First-principles data

PET-OMat-S (machine-learned potential) predicts that GdAu2Pb [Fm-3m, cubic] has a shear modulus (VRH average) of 15.41 GPa, a Young's modulus E in the Hill approximation of 43.38 GPa, a C11 of 84.01 GPa, a C12 of 75.37 GPa, a C44 of 33.40 GPa and a Poisson's ratio from the Hill-averaged bulk and shear moduli of 0.408.

PBEsol predicts that MoCo2Ni [P4/mmm, tetragonal] has a formation energy from the elements of -0.03 eV per atom.

PET-OMat-S (machine-learned potential) gives Pb4AsSbBr2 [P2/m, monoclinic] (remark: without LO-TO splitting) a highest phonon wavenumber at q = 0 (without LO–TO splitting) of 134 cm⁻¹.

PET-OMat-S (machine-learned potential) gives Cu2HgZrS2Te2 [C2, monoclinic] a V/N of 25.9 Å3/atom.